Computed values

When Ag6InGa8 (space group R-3) is calculated with r2SCAN meta-GGA, the absorption cross section per particle volume (C_abs/V) for a small sphere immersed in water, 400 to 700 nm is 8.0 μm²/μm³ and the absorption cross section per particle volume (C_abs/V) for a small sphere immersed in water, 700 to 1350 nm is 2.0 μm²/μm³.